Relaxed structures from a DFT study of interstitial Zn at the Ga core of the Frank partial of vacancy type in GaAs (F-43m)

They can include metastable forms and reference structures, such as a clean host or a free molecule. Learned potentials proposed many of the starting structures, and made any amorphous part.

The defect in the dipole's cell (As308Ga308Zn, charge +1), relaxed in r2SCAN:
617
Lattice="21.3215 -21.2769 -1.8854 20.0624 21.2769 1.9412 0 0 16.0337" pbc="T T T"
Ga 26.285 -11.048 0.027
As 26.288 -8.59 0.032
Ga 28.536 -7.625 0.005
As 33.069 -7.458 0.031
Ga 7.863 -6.64 0.044
As 28.51 -5.216 0.022
Ga 24.005 -4.552 0.042
As 7.914 -4.172 0.032
Ga 30.558 -3.895 0.032
As 35.282 -3.74 0.048
Ga 10.277 -3.619 -0.031
Ga 3.353 -2.959 0.031
As 24.093 -2.117 0.043
Ga 29.538 -1.709 0.038
Ga 26.356 -1.238 0.032
As 3.498 -0.475 0.043
As 37.715 -0.361 0.047
As 19.105 -18.349 0.091
Ga 21.491 -17.586 0.094
As 21.58 -15.123 0.073
Ga 23.937 -14.345 0.06
Ga 16.947 -14.109 0.078
As 23.966 -11.881 0.05
As 16.999 -11.643 0.072
Ga 19.346 -10.957 0.066
Ga 12.432 -10.407 0.079
As 19.376 -8.506 0.064
As 12.444 -7.951 0.091
Ga 21.699 -7.763 0.053
Ga 14.815 -7.395 0.061
Ga 35.276 -6.265 0.05
As 21.704 -5.317 0.055
As 14.845 -4.963 0.062
Ga 17.192 -4.333 0.068
Ga 37.641 -2.857 0.054
As 17.242 -1.914 0.09
Ga 19.556 -1.177 0.067
Ga 12.701 -0.598 0.096
Ga 14.953 2.115 0.217
As 12.599 1.733 0.87
Ga 9.469 7.566 1.785
As 7.357 6.18 1.938
As 14.09 7.654 1.923
As 9.53 10.025 1.873
Ga 11.682 11.329 1.912
Ga 27.456 -14.296 2.034
As 27.471 -11.793 2.039
Ga 29.684 -10.63 2.013
As 29.759 -8.167 2.03
Ga 25.147 -7.777 2.039
Ga 31.891 -6.793 2.04
As 25.146 -5.326 2.042
Ga 27.406 -4.402 2.025
As 31.889 -4.277 2.039
As 4.505 -3.838 2.032
Ga 6.893 -3.168 2.034
Ga 34.062 -2.941 2.047
As 27.723 -1.97 2.029
Ga 22.984 -1.253 2.047
As 7.173 -0.655 2.023
As 34.083 -0.314 2.041
Ga 4.813 0.314 2.021
Ga 31.901 0.98 2.029
As 22.964 1.175 2.044
Ga 25.261 1.955 2.029
As 4.967 2.815 2.01
As 32.162 3.468 2.02
Ga 7.373 3.604 2.017
Ga 34.548 4.024 2.024
As 25.297 4.363 2.022
As 18.533 4.52 2.044
Ga 27.637 4.955 2.019
Ga 20.82 5.302 2.025
As 34.651 6.512 2.014
As 27.72 7.38 2.004
As 20.843 7.74 1.992
Ga 30.106 7.866 2.008
Ga 23.155 8.483 1.995
Ga 16.336 8.581 1.963
As 30.123 10.323 1.999
As 23.185 10.923 1.981
As 16.307 11.021 1.95
Ga 25.525 11.603 1.988
Ga 18.612 11.863 1.964
As 25.561 14.05 1.977
As 18.637 14.317 1.955
Ga 20.976 15.101 1.966
As 21.045 17.56 1.959
As 22.678 -18.412 2.103
Ga 17.938 -17.499 2.096
As 25.115 -15.153 2.067
As 18.06 -15.019 2.083
Ga 20.421 -14.286 2.079
As 20.476 -11.822 2.069
As 13.545 -11.341 2.072
Ga 22.812 -11.054 2.057
Ga 15.9 -10.723 2.075
As 22.837 -8.595 2.054
As 15.92 -8.272 2.076
As 8.957 -7.566 2.055
Ga 18.268 -7.63 2.069
Ga 11.308 -6.965 2.065
As 18.29 -5.192 2.074
As 11.323 -4.481 2.071
Ga 20.605 -4.461 2.061
Ga 13.733 -4.118 2.068
As 20.68 -2.024 2.063
As 13.704 -1.723 2.077
Ga 16.081 -1.079 2.083
Ga 38.952 0.448 2.052
As 16.253 1.313 2.094
Ga 18.518 2.091 2.062
Ga 13.991 5.26 2.128
As 11.567 4.743 2.536
As 12.743 1.496 3.387
As 10.847 6.88 3.662
Ga 12.894 8.276 3.906
As 12.89 10.71 3.923
As 15.148 14.246 3.943
As 17.503 17.593 3.948
As 19.97 20.872 3.949
Ga 26.272 -11.048 4.044
As 26.279 -8.587 4.046
As 12.446 -7.94 4.046
Ga 28.512 -7.592 4.026
As 33.074 -7.471 4.043
As 28.496 -5.194 4.036
Ga 24.008 -4.554 4.048
Ga 30.556 -3.892 4.043
Ga 3.353 -2.962 4.028
As 24.094 -2.119 4.049
Ga 29.537 -1.707 4.012
Ga 26.358 -1.243 4.033
As 3.504 -0.479 4
Ga 1.165 0.392 3.995
As 30.541 0.487 4.014
Ga 35.365 0.508 4.044
As 26.376 1.139 4.02
Ga 15.038 2.11 4.03
As 8.552 2.611 4.046
As 35.618 3.04 4.034
Ga 3.746 3.647 3.996
As 28.741 4.14 4.025
As 21.909 4.451 4.037
Ga 31.138 4.478 4.036
Ga 24.213 5.197 4.038
Ga 17.429 5.344 4.047
As 31.211 6.938 4.016
Ga 33.579 7.474 4.022
As 24.268 7.625 4.001
As 17.437 7.776 3.987
Ga 26.608 8.28 3.992
Ga 19.733 8.584 3.998
As 26.64 10.712 3.989
As 19.747 11.031 3.975
Ga 29.016 11.252 4
Ga 15.13 11.769 3.952
Ga 22.073 11.796 3.983
As 22.119 14.251 3.973
Ga 24.472 14.967 3.983
Ga 17.466 15.125 3.956
Ga 19.872 18.395 3.957
As 19.104 -18.35 4.105
Ga 21.49 -17.59 4.108
As 21.578 -15.126 4.086
Ga 23.933 -14.349 4.075
Ga 16.942 -14.116 4.085
As 23.958 -11.884 4.064
As 16.998 -11.649 4.077
Ga 19.345 -10.959 4.074
Ga 12.437 -10.396 4.061
As 19.377 -8.508 4.071
Ga 21.7 -7.765 4.06
Ga 14.813 -7.376 4.086
Ga 7.856 -6.636 4.06
Ga 35.277 -6.267 4.057
As 21.707 -5.319 4.062
As 14.836 -4.938 4.096
Ga 17.188 -4.33 4.079
As 7.899 -4.165 4.064
As 35.281 -3.741 4.051
Ga 37.641 -2.855 4.063
As 17.242 -1.911 4.07
Ga 19.556 -1.171 4.059
Ga 12.706 -0.79 4.136
As 37.714 -0.36 4.055
Ga 8.246 0.109 4.148
As 19.553 1.26 4.095
Ga 21.848 2.018 4.052
As 15.168 4.504 4.089
Ga 10.267 -3.644 4.178
Ga 11.024 3.089 4.252
Ga 28.606 1.831 4.668
As 10.351 -1.226 4.816
Ga 9.555 7.322 5.786
As 9.596 9.872 5.832
As 7.345 6.143 5.901
As 13.991 7.523 5.94
Ga 11.682 11.307 5.925
Ga 27.49 -14.316 6.048
As 27.486 -11.808 6.036
Ga 29.713 -10.671 5.957
As 29.77 -8.191 6.005
Ga 31.889 -6.789 6.039
Ga 27.401 -4.39 6.041
As 31.888 -4.272 6.047
As 4.468 -3.852 6.042
As 27.728 -1.961 6.027
Ga 4.664 0.335 6.031
Ga 31.931 0.878 6.019
As 22.941 1.162 6.048
Ga 25.217 1.916 6.015
As 4.95 2.817 6
As 32.15 3.415 6.032
Ga 7.372 3.596 6.018
Ga 34.53 4.008 6.041
As 25.336 4.342 6.022
Ga 27.666 5.051 6.015
Ga 20.805 5.292 6.043
As 34.646 6.5 6.03
As 27.712 7.451 6.012
As 20.854 7.732 5.999
Ga 30.109 7.884 6.014
Ga 16.248 8.513 5.98
Ga 23.165 8.481 6.003
As 30.129 10.337 6.006
As 23.187 10.921 5.99
As 16.282 10.975 5.961
Ga 25.53 11.587 5.998
Ga 18.59 11.84 5.974
As 25.56 14.038 5.991
As 18.627 14.302 5.963
Ga 20.968 15.093 5.972
As 21.044 17.555 5.962
As 22.689 -18.411 6.115
Ga 17.923 -17.501 6.106
As 25.134 -15.153 6.076
As 18.055 -15.019 6.092
Ga 20.415 -14.286 6.087
As 20.473 -11.821 6.079
As 13.533 -11.321 6.078
Ga 22.808 -11.051 6.068
Ga 15.897 -10.737 6.081
As 22.836 -8.593 6.065
As 15.921 -8.291 6.078
Ga 25.144 -7.772 6.051
As 8.971 -7.574 6.061
Ga 18.267 -7.634 6.077
Ga 11.357 -7.094 6.078
As 25.145 -5.321 6.053
As 18.288 -5.199 6.079
As 11.409 -4.667 6.085
Ga 20.603 -4.466 6.067
Ga 13.744 -4.014 6.102
Ga 6.834 -3.169 6.065
Ga 34.074 -2.95 6.056
As 20.66 -2.031 6.069
As 13.855 -1.57 6.144
Ga 22.972 -1.265 6.055
Ga 16.204 -1.036 6.091
As 6.923 -0.639 6.084
As 34.125 -0.338 6.053
Ga 38.967 0.445 6.06
As 16.053 1.367 6.137
Ga 18.384 2.106 6.084
As 18.506 4.532 6.072
Ga 13.893 5.074 6.075
As 12.106 3.429 6.386
Ga 28.63 1.799 7.115
As 10.381 -1.19 7.344
As 10.702 6.86 7.843
Ga 12.826 8.199 7.937
As 12.872 10.662 7.936
As 15.143 14.236 7.95
Ga 26.285 -11.045 8.045
As 26.289 -8.586 8.05
Ga 28.535 -7.614 8.025
As 28.508 -5.203 8.038
As 7.913 -4.173 8.049
Ga 10.277 -3.62 7.986
Ga 3.351 -2.958 8.047
Ga 29.549 -1.69 7.989
Ga 26.374 -1.232 8.04
Ga 8.332 0.205 7.964
Ga 1.161 0.393 8.036
As 30.539 0.491 8.024
As 26.41 1.155 8.007
As 8.583 2.819 8.046
Ga 3.766 3.647 8.005
As 28.742 4.096 8.003
As 21.922 4.447 8.041
Ga 31.142 4.479 8.041
Ga 24.225 5.189 8.014
As 31.203 6.938 8.014
Ga 33.569 7.487 8.027
As 24.268 7.618 8.012
As 17.445 7.777 7.982
Ga 26.609 8.271 8.03
Ga 19.738 8.582 7.992
As 26.638 10.704 8.011
As 19.747 11.028 7.981
Ga 29.011 11.247 8.01
Ga 15.11 11.753 7.956
Ga 22.071 11.791 7.99
As 22.109 14.244 7.98
Ga 24.458 14.957 7.988
Ga 17.463 15.123 7.962
As 17.507 17.593 7.954
Ga 19.879 18.398 7.964
As 20 20.875 7.955
As 19.101 -18.351 8.108
Ga 21.487 -17.587 8.111
As 21.58 -15.123 8.09
Ga 23.936 -14.344 8.077
Ga 16.943 -14.108 8.095
As 23.967 -11.88 8.067
As 16.999 -11.641 8.088
Ga 19.346 -10.955 8.083
Ga 12.432 -10.406 8.096
As 19.377 -8.504 8.081
As 12.444 -7.95 8.107
Ga 21.7 -7.76 8.07
As 33.068 -7.454 8.051
Ga 14.815 -7.394 8.078
Ga 7.863 -6.641 8.06
Ga 35.276 -6.266 8.065
As 21.708 -5.314 8.071
As 14.846 -4.962 8.079
Ga 24.009 -4.548 8.058
Ga 17.193 -4.332 8.086
Ga 30.556 -3.881 8.055
As 35.285 -3.747 8.063
Ga 37.642 -2.857 8.069
As 24.108 -2.113 8.054
As 17.246 -1.913 8.108
Ga 19.561 -1.177 8.087
Ga 12.701 -0.598 8.113
As 3.497 -0.474 8.059
As 37.72 -0.363 8.059
Ga 35.366 0.488 8.082
As 19.57 1.254 8.055
Ga 21.867 2.014 8.055
As 35.606 3.029 8.05
As 15.109 4.519 8.118
Ga 17.385 5.348 8.08
Ga 14.953 2.115 8.236
Ga 10.726 4.353 8.16
As 12.599 1.734 8.888
Ga 9.469 7.566 9.803
As 14.09 7.654 9.94
As 9.53 10.025 9.892
Ga 11.682 11.332 9.93
Ga 29.683 -10.623 10.03
As 29.761 -8.158 10.047
Ga 27.41 -4.377 10.042
As 4.504 -3.837 10.049
As 27.748 -1.939 10.046
As 7.172 -0.655 10.04
Ga 4.812 0.314 10.038
Zn 31.96 0.95 10.045
Ga 28.824 1.685 10.045
Ga 25.298 1.948 10.046
As 4.967 2.815 10.027
As 32.132 3.441 10.037
Ga 7.373 3.604 10.034
Ga 34.505 4.026 10.041
As 25.305 4.356 10.038
Ga 27.648 4.937 10.036
Ga 20.823 5.302 10.042
As 7.357 6.181 9.955
As 34.649 6.514 10.031
As 27.729 7.366 10.021
As 20.843 7.74 10.009
Ga 30.112 7.866 10.024
Ga 23.157 8.479 10.012
Ga 16.335 8.582 9.979
As 30.123 10.323 10.016
As 23.186 10.921 9.998
As 16.306 11.023 9.966
Ga 25.526 11.602 10.005
Ga 18.611 11.864 9.98
As 25.561 14.049 9.994
As 18.636 14.318 9.972
Ga 20.975 15.102 9.982
As 21.044 17.561 9.975
As 22.678 -18.412 10.119
Ga 17.925 -17.501 10.108
As 25.116 -15.152 10.084
As 18.059 -15.02 10.097
Ga 20.42 -14.286 10.095
Ga 27.456 -14.294 10.051
As 20.477 -11.821 10.086
As 27.472 -11.791 10.056
As 13.543 -11.341 10.089
Ga 22.813 -11.051 10.073
Ga 15.898 -10.723 10.092
As 22.84 -8.592 10.071
As 15.92 -8.272 10.093
Ga 25.15 -7.77 10.056
As 8.957 -7.567 10.072
Ga 18.269 -7.629 10.086
Ga 11.308 -6.965 10.082
Ga 31.889 -6.773 10.057
As 25.153 -5.316 10.059
As 18.293 -5.191 10.09
As 11.324 -4.481 10.088
Ga 20.609 -4.46 10.078
As 31.898 -4.258 10.056
Ga 13.733 -4.118 10.085
Ga 6.892 -3.168 10.051
Ga 34.091 -2.914 10.064
As 20.691 -2.023 10.08
As 13.706 -1.723 10.093
Ga 23 -1.258 10.065
Ga 16.083 -1.078 10.1
As 34.09 -0.34 10.058
Ga 38.951 0.445 10.069
As 22.994 1.17 10.061
As 16.256 1.314 10.111
Ga 18.523 2.091 10.079
As 18.536 4.52 10.061
Ga 13.991 5.26 10.145
As 11.567 4.742 10.553
As 12.743 1.495 11.404
As 10.847 6.88 11.679
Ga 12.894 8.277 11.923
As 12.89 10.711 11.94
Ga 28.51 -7.581 12.04
Ga 3.352 -2.962 12.045
As 3.503 -0.479 12.017
Ga 1.163 0.392 12.013
Ga 35.365 0.49 12.034
Ga 15.038 2.11 12.045
As 35.606 3.032 12.039
Ga 3.746 3.647 12.012
Ga 31.142 4.477 12.03
As 31.203 6.937 12.038
Ga 33.573 7.473 12.035
As 24.27 7.62 12.017
As 17.436 7.777 12.003
Ga 26.61 8.274 12.006
Ga 19.732 8.585 12.014
As 26.641 10.708 12.003
As 19.747 11.032 11.991
Ga 29.016 11.25 12.017
Ga 15.13 11.77 11.969
Ga 22.072 11.796 11.999
As 15.147 14.246 11.96
As 22.118 14.251 11.989
Ga 24.471 14.968 11.999
Ga 17.465 15.126 11.973
As 17.503 17.593 11.965
Ga 19.87 18.396 11.974
As 19.97 20.872 11.966
As 19.104 -18.349 12.116
Ga 21.49 -17.589 12.123
As 21.579 -15.125 12.102
Ga 23.934 -14.348 12.091
Ga 16.943 -14.115 12.099
As 23.959 -11.882 12.08
As 16.999 -11.648 12.093
Ga 19.346 -10.958 12.09
Ga 26.272 -11.045 12.061
Ga 12.437 -10.395 12.078
As 26.28 -8.583 12.063
As 19.379 -8.506 12.088
As 12.446 -7.94 12.063
Ga 21.702 -7.762 12.077
As 33.073 -7.467 12.056
Ga 14.813 -7.375 12.103
Ga 7.856 -6.636 12.076
Ga 35.278 -6.267 12.076
As 21.711 -5.316 12.079
As 28.495 -5.18 12.054
As 14.837 -4.937 12.112
Ga 24.013 -4.55 12.066
Ga 17.189 -4.329 12.095
As 7.899 -4.165 12.08
Ga 30.555 -3.877 12.054
As 35.285 -3.748 12.069
Ga 37.641 -2.856 12.082
As 24.109 -2.115 12.072
As 17.246 -1.909 12.085
Ga 29.548 -1.687 12.094
Ga 19.561 -1.171 12.073
Ga 26.377 -1.236 12.059
As 37.719 -0.362 12.078
As 30.542 0.492 12.067
As 26.412 1.15 12.083
As 19.564 1.26 12.108
Ga 21.863 2.016 12.066
As 8.552 2.61 12.062
As 28.743 4.093 12.07
As 21.914 4.449 12.053
As 15.168 4.504 12.105
Ga 24.219 5.191 12.058
Ga 17.429 5.345 12.062
Ga 10.267 -3.644 12.194
Ga 12.706 -0.79 12.153
Ga 8.245 0.109 12.165
Ga 11.025 3.089 12.269
As 10.351 -1.226 12.833
Ga 28.631 1.799 12.972
Ga 9.554 7.324 13.802
As 9.596 9.874 13.847
As 7.345 6.143 13.917
Ga 11.682 11.31 13.941
Ga 29.712 -10.671 13.971
As 29.77 -8.191 14.017
Ga 4.664 0.335 14.047
As 4.95 2.817 14.016
As 32.151 3.416 14.044
Ga 7.372 3.596 14.034
Ga 34.53 4.008 14.046
As 25.336 4.342 14.049
As 34.647 6.501 14.042
As 13.992 7.523 13.956
As 27.712 7.452 14.028
As 20.854 7.732 14.014
Ga 30.109 7.885 14.033
Ga 16.248 8.514 13.997
Ga 23.165 8.481 14.018
As 30.129 10.337 14.026
As 23.186 10.921 14.005
As 16.281 10.976 13.978
Ga 25.53 11.587 14.011
Ga 18.59 11.841 13.991
As 25.56 14.038 14.006
As 18.626 14.302 13.98
Ga 20.968 15.094 13.989
As 21.042 17.555 13.979
As 22.689 -18.411 14.131
Ga 17.936 -17.498 14.118
As 25.134 -15.153 14.092
As 18.057 -15.017 14.107
Ga 20.417 -14.285 14.103
Ga 27.49 -14.316 14.064
As 20.474 -11.82 14.095
As 27.486 -11.808 14.052
As 13.535 -11.32 14.095
Ga 22.808 -11.051 14.084
Ga 15.899 -10.736 14.097
As 22.836 -8.592 14.082
As 15.922 -8.29 14.095
Ga 25.144 -7.771 14.068
As 8.971 -7.573 14.079
Ga 18.268 -7.634 14.093
Ga 11.358 -7.094 14.095
Ga 31.889 -6.788 14.054
As 25.145 -5.32 14.073
As 18.289 -5.198 14.096
As 11.409 -4.666 14.102
Ga 20.603 -4.466 14.083
Ga 27.402 -4.39 14.065
As 31.888 -4.271 14.06
Ga 13.745 -4.014 14.119
As 4.468 -3.852 14.058
Ga 6.834 -3.168 14.081
Ga 34.074 -2.95 14.069
As 20.66 -2.031 14.086
As 27.729 -1.96 14.078
Ga 22.972 -1.265 14.072
Ga 16.204 -1.036 14.105
As 6.923 -0.639 14.101
As 34.125 -0.339 14.062
Ga 38.967 0.446 14.076
Ga 31.932 0.878 14.075
As 22.942 1.162 14.07
Ga 25.218 1.916 14.073
Ga 18.384 2.106 14.094
As 18.506 4.532 14.086
Ga 13.894 5.074 14.091
Ga 27.665 5.052 14.052
Ga 20.805 5.292 14.057
As 13.855 -1.57 14.16
As 16.053 1.367 14.151
As 12.106 3.43 14.402
As 10.382 -1.19 15.36
Ga 28.608 1.833 15.419
As 10.702 6.86 15.859
Ga 8.332 0.205 15.981
Ga 3.766 3.647 16.021
As 28.74 4.146 16.047
Ga 31.138 4.481 16.036
Ga 24.218 5.196 16.035
As 31.211 6.94 16.036
Ga 33.576 7.489 16.04
As 24.266 7.624 16.029
As 17.445 7.776 15.998
Ga 12.826 8.199 15.953
Ga 26.606 8.277 16.044
Ga 19.739 8.582 16.008
As 12.872 10.662 15.951
As 26.637 10.709 16.026
As 19.747 11.028 15.997
Ga 29.01 11.249 16.028
Ga 15.11 11.753 15.975
Ga 22.071 11.792 16.006
As 15.143 14.236 15.969
As 22.109 14.244 15.997
Ga 24.458 14.957 16.004
Ga 17.463 15.122 15.981
As 17.507 17.593 15.974
Ga 19.879 18.398 15.983
As 20 20.875 15.975
Ga 1.162 0.393 16.053
As 30.541 0.486 16.078
Ga 35.366 0.506 16.072
As 26.378 1.145 16.07
As 19.559 1.254 16.068
Ga 21.852 2.015 16.069
As 8.584 2.819 16.062
As 35.618 3.037 16.055
As 21.917 4.448 16.057
As 15.109 4.519 16.135
Ga 17.385 5.347 16.096
Ga 10.725 4.354 16.177
